Simulation summary

Compound; Symmetry; Case; Theory; Remark; Result
Ti2Hg; No. 139; -; PBEsol; -; "average DOS within approximately ±0.2 eV of the Fermi level 0.809 states/eV per atom; mean Fermi velocity ⟨vF⟩ 2.690 10⁵ m/s; shear modulus (VRH average) 42.23 GPa; modulus of elasticity (Hill average) 113.4 GPa; elastic stiffness constant C11 205.6 GPa; elastic stiffness constant C12 55.43 GPa"
Mn4Al3Si; No. 123; +2.25% biaxial strain parallel to (001), zero out-of-plane strain; SCAN+rVV10; -; "average DOS within approximately ±0.2 eV of the Fermi level 0.662 states/eV per atom; spin polarization near the Fermi level -59.26 %; maximum local spin moment 3.126 μB"
Ta3C2; No. 166; -; r2SCAN+rVV10; -; average DOS within approximately ±0.2 eV of the Fermi level 0.267 states/eV per atom
MgWPd6; No. 123; -; LDA; -; average DOS within approximately ±0.2 eV of the Fermi level 0.368 states/eV per atom
VNb2W3; No. 123; -; SCAN+rVV10; -; average DOS within approximately ±0.2 eV of the Fermi level 0.678 states/eV per atom
CaAlSi; Imma; -; optB88-vdW; -; average DOS within approximately ±0.2 eV of the Fermi level 0.370 states/eV per atom
Hg2MgSe2Te; No. 71; -; PBEsol; -; "average DOS within approximately ±0.2 eV of the Fermi level 0.391 states/eV per atom; shear modulus (VRH average) 19.53 GPa; modulus of elasticity (Hill average) 53.08 GPa; Poisson's ratio νH in the Hill approximation 0.359; longitudinal acoustic velocity (polycrystalline average) 3.268 km/s; isotropic aggregate VS 1.534 km/s"
TaMo2CrO6; No. 146; -; MS1; doubtful: the run may have ended in a false, metastable or unconverged electronic or spin state; "average DOS within approximately ±0.2 eV of the Fermi level 0.443 states/eV per atom; spin polarization near the Fermi level -2.60 %; maximum local spin moment 0.150 μB"
Zr4Al; I4/m; -; HISS; -; "average DOS within approximately ±0.2 eV of the Fermi level 0.951 states/eV per atom; shear modulus (VRH average) 50.38 GPa; modulus of elasticity (Hill average) 129.1 GPa; elastic stiffness constant C11 151.2 GPa; elastic stiffness constant C12 72.20 GPa; elastic stiffness constant C13 73.37 GPa"
HfTaIn4; P4/mmm; -2% biaxial strain in the (001) plane; PBEsol; -; "average DOS within approximately ±0.2 eV of the Fermi level 0.408 states/eV per atom; energy relative to the unstrained structure 10.95 meV/atom; ⟨σ∥⟩ (tension positive) -4.307 GPa"
PtPd6Au; Fm-3m; -; WC; -; average DOS within approximately ±0.2 eV of the Fermi level 1.642 states/eV per atom
CoIrGe2; No. 31; uniaxial strain ∥ [010]: +2%, transverse dimensions constant; LDA; -; average DOS within approximately ±0.2 eV of the Fermi level 0.751 states/eV per atom